DFT results

Compound, Symmetry, Method, Remark, Volume [Å³/atom]
HgSb2S2Cl2, C2/m, PET-OMat-S (machine-learned potential), doubtful: it relaxed to a cell whose proportions differ from the given one's by over 8%, 30.9